Computed values

Compound; Symmetry; System; Functional; n-type Seebeck coefficient S (n = 10²¹ cm⁻³, T = 600 K, τ⁻¹ ∝ DOS) [uV/K]; S (p-type, 10²¹ cm⁻³, 600 K, 1/τ ∝ DOS) [uV/K]
2H-strontium nickelate; -; temperature: 600, bands: hse06, doping: 21; Boltzmann transport with scattering in proportion to the density of states (r²SCAN's bands fitted to HSE06's, with spin-orbit coupling); -129; 131
monoclinic Ni2Co3Hf5Li3Ge5; C2, no. 5; temperature: 600, bands: hse06, doping: 21; Boltzmann transport with scattering in proportion to the density of states (r²SCAN's bands fitted to HSE06's, with spin-orbit coupling); -86; 138
rhombohedral tetraphosphorus triselenide; R3m, no. 160; temperature: 600, bands: hse06, doping: 21; Boltzmann transport with scattering in proportion to the density of states (r²SCAN's bands fitted to HSE06's, with spin-orbit coupling); -13; 105
rhombohedral Nb3Ti3SbTe13; R3m, no. 160; temperature: 600, bands: hse06, doping: 21; Boltzmann transport with scattering in proportion to the density of states (r²SCAN's bands fitted to HSE06's, with spin-orbit coupling); -43; 120
orthorhombic Nb2TiSbTe6; Fmm2, no. 42; temperature: 600, bands: hse06, doping: 21; Boltzmann transport with scattering in proportion to the density of states (r²SCAN's bands fitted to HSE06's, with spin-orbit coupling); -14; 93
tetragonal NiFeZr2Sb2; I-42d, no. 122; temperature: 600, bands: hse06, doping: 21; Boltzmann transport with scattering in proportion to the density of states (r²SCAN's bands fitted to HSE06's, with spin-orbit coupling); -40; 137
KCuO; Cmcm; temperature: 600, bands: hse06, doping: 21; Boltzmann transport with scattering in proportion to the density of states (r²SCAN's bands fitted to HSE06's, with spin-orbit coupling); -100; 183
full-Heusler TiFe2Ge; Fm-3m, no. 225; temperature: 600, doping: 21; scattering in proportion to the density of states in r²SCAN with spin-orbit coupling; -215; 16